Calculated properties

Compound  Space group  System  Functional  Remark  Result  observed
YZr₂Zn  P4mm  (110)-oriented surface, 9.3 Å film  r2SCAN meta-GGA  -  surface formation energy 1.31 J m-2  -
NaSmTe₂  R3̄m  (112̄0)-oriented surface, 9.0 Å film  GGA-PBEsol  -  DOS near E_F (about ±0.2 eV) 2.469 states/eV per atom; degree of spin polarisation around E_F 90.65 %; largest local magnetic moment (spin contribution) 5.506 μ_B  -
Hf₂ZrPt₂Se₁₀  Cm  -  HSE06+D3  -  theoretical energy band gap 1.05 eV  -
NaMgSO₄F  C2/c  neutral magnesium-on-sulfur antisite (Mg_S), 32-atom cell, from the pure elements  GGA-PBEsol  -  formation energy E_f 6.55 eV  -
In₄Ga₃P₆As  Imm2  sulfur at the phosphorus position (S_P) (site 6 of 6), 1 in 12  AM05  doubtful: it includes the strain energy of another functional's geometry  substitution energy 0.38 eV  -
Y2ZnGa3  P3m1  -  BEEF-vdW  doubtful: it includes the strain energy of another functional's geometry  formation energy per atom -0.59 eV atom⁻¹  -
In₈Al₂AsPSb₈  C222  -  HSE06 hybrid DFT  -  average distance between As and its 4 nearest neighbours 2.698 Å  -
LiRaAgAs₂  F222  -  r2SCAN meta-GGA  -  bulk modulus K 51 GPa  -
Zr₃PtNi₂Zn₃  P6̄2m  -  SevenNet-0 (machine-learned potential)  without LO-TO splitting  highest Γ-point phonon frequency 193 cm-1  -
Y₂Cu₄AlGe₃  P4̄m2  indium at the aluminum position (In_Al), 1 in 4  r2SCAN-L  -  DOS near E_F (about ±0.4 eV) 0.327 states/eV per atom  -
La₈Rh₅Ag  I4̄  zirconium at the lanthanum position (Zr_La) (next to 1 Ag and 2 Rh), 1 in 16  r2SCAN+SOC  doubtful: it includes the strain energy of another functional's geometry  substitution energy 0.63 eV  -
La4Cu3Bi8  P-4m2  -  r2SCAN+SOC  -  DOS near E_F (about ±0.4 eV) 0.358 states/eV per atom  -
Sn  P4₃2₁2  -  r2SCAN meta-GGA  -  strong-absorption onset (α = 10 μm⁻¹) 0.899 eV; reflectance R at λ = 589 nm 64.05 %; 589 nm refractive index 4.493; extinction coefficient at 589 nm 4.451; 193 nm refractive index 0.596; extinction coefficient at 193 nm 2.116  Sn (I41/amd): refractive index = 1.5 (at 589.3 nm)
YLuInSc3Pd6  Imm2  -  r2SCAN+D3(BJ)-ATM  -  DOS near E_F (about ±0.4 eV) 0.545 states/eV per atom; ΔE_mix vs. Immm YLu₂Sc₃Pd₆ and Immm YIn₂Sc₃Pd₆ 9.702 meV atom⁻¹  -
MoAl5  R-3c  Hg substituting for Al (next to 9 Al and 3 Mo), 1 in 40  r2SCAN meta-GGA  -  DOS near E_F (about ±0.4 eV) 0.220 states/eV per atom  -
Cs2LiFeCl6  Fm-3m  -  GGA-PBEsol  not the ground state  bulk modulus K 25 GPa  -
SrCaAuAl  Amm2  (010)-oriented surface, 6.5 Å film  GGA-PBEsol  doubtful  DOS near E_F (about ±0.2 eV) 0.914 states/eV per atom  -
Ba₂SrCaSe₂S₂  P2/m  -  HSE06 hybrid DFT  -  volume 30.7 A^3/atom  -
Pt₃In  P6₃/mmc  (0001)-oriented surface, 11.5 Å film  OFR2  -  DOS near E_F (about ±0.2 eV) 0.915 states/eV per atom  -
CdHg₇S₄Se₄  Pm  neutral sulfur-on-selenium antisite (S_Se) (site 1 of 4), 32-atom cell  r2SCAN meta-GGA  -  average outward displacement of the defect's nearest neighbors -0.080 Å; maximum host-atom displacement Δr_max 0.107 Å  -
Ti₂IrO₅  C2/m  neutral vacant titanium site (Va_Ti) (site 1 of 2), 48-atom cell  GGA-PBEsol  -  DOS near E_F (about ±0.4 eV) 0.309 states/eV per atom; net spin magnetisation per cell 0.000 μ_B; largest local magnetic moment (spin contribution) 0.000 μ_B  -
BaSrMn₂O₅  P4/mmm  neutral vacant oxygen site (Va_O) (site 1 of 2), 36-atom cell  GGA-PBEsol  not the ground state  DOS near E_F (about ±0.4 eV) 0.255 states/eV per atom; degree of spin polarisation around E_F 23.53 %; net spin magnetisation per cell 29.87 μ_B; largest local magnetic moment (spin contribution) 3.203 μ_B  -
Hf₃TiPd₂  P4mm  (110)-oriented surface, 9.1 Å film  SG4  doubtful: it includes the strain energy of another functional's geometry  surface formation energy 2.09 J m-2  -
Ta₂NbWSe₈  Pmm2  nitrogen at the selenium position (N_Se) (next to 1 Ta and 2 W), 1 in 16  r2SCAN meta-GGA  -  DOS near E_F (about ±0.4 eV) 0.498 states/eV per atom  -
WMoO₆  Pm  two-dimensional (2D) nanosheet, 1 layer  rev-vdW-DF2  doubtful  ionization potential 8.40 eV  -
Ti₃MoPt  Cmcm  (001)-oriented surface, 8.8 Å film  HSE06 hybrid DFT  -  DOS near E_F (about ±0.2 eV) 0.510 states/eV per atom  -
Mn₃Co₄Ga  I4/mmm  (100)-oriented surface, 7.9 Å film  HSE06 hybrid DFT  -  vacuum work function 4.35 eV  -
ScIrO₄  P2₁/c  (010)-oriented surface, 7.6 Å film  HISS+SOC  doubtful: it includes the strain energy of another functional's geometry  surface formation energy 1.79 J m-2  -
Ba₂Se₃  I4₁md  (110)-oriented surface, 12.8 Å film  DFT-LDA  -  EA 3.78 eV  -
Hf₂Ru₆C  Fm3̄m  -  r2SCAN meta-GGA  -  a-axis lattice constant 7.966 Å  -
W₂Si  I4/mcm  neutral vacant silicon site (Va_Si), 24-atom cell, Si-rich  GGA-PBEsol  -  formation energy E_f 2.31 eV  -
Nb₃Mo₂Ru  -  (010)-cut slab, about 14 Å thick ({110} on the underlying cubic axes), with Pt for the outermost Ru  r2SCAN meta-GGA  doubtful  DOS near E_F (about ±0.2 eV) 0.681 states/eV per atom  -